Computed values

We ran r2SCAN+D3(BJ)-ATM on CaCuF6 (R-3) (+0.8% biaxial strain in the (0001) plane) (remark: doubtful: the average over energy may be far from the value at the Fermi level itself, and can even change the other way) and found that its average DOS within approximately ±0.2 eV of the Fermi level is 0.646 states/eV per atom.
When TaAgZn$_2$ (P4mm, No. 99) (in the unit cell of TaCuZn$_2$) is calculated with r2SCAN+SOC, the average DOS within approximately ±0.2 eV of the Fermi level is 0.283 states/eV per atom and the avg. Fermi velocity v$_F$ is 7.652 10⁵ m/s.
We ran r²SCAN on CaPd3B (P4mm) (+4.5% shear strain between [001] and [110]) and found that its average DOS within approximately ±0.2 eV of the Fermi level is 0.345 states/eV per atom, its energy relative to the unstrained structure is 1.305 meV per atom and its shear stress τ is 0.583 GPa.
When PdNiO$_2$ (R$\bar{3}$m, No. 166) (+1% (0001) biaxial strain) is calculated with WC, the average DOS within approximately ±0.2 eV of the Fermi level is 0.613 states/eV per atom, the avg. Fermi velocity v$_F$ is 3.077 10⁵ m/s, the energy relative to the unstrained structure is 2.071 meV per atom and the mean in-plane stress (negative in compression) is 3.059 GPa.
We ran AM05 on Ba$_2$Hg$_3$Ga (Pmm2, No. 25) (remark: doubtful) and found that its average DOS within approximately ±0.2 eV of the Fermi level is 0.459 states/eV per atom.
When Y$_2$Cu$_2$In (Immm, No. 71) (in the unit cell of Y$_2$Ir$_2$In) is calculated with HISS, the average DOS within approximately ±0.2 eV of the Fermi level is 0.536 states/eV per atom.
We ran r2SCAN+rVV10 on tetragonal La2RuCuC (No. 123) and found that its average DOS within approximately ±0.2 eV of the Fermi level is 0.501 states/eV per atom.
When MoCu3 (Pmmm) is calculated with SG4 (remark: doubtful), the average DOS within approximately ±0.2 eV of the Fermi level is 0.629 states/eV per atom.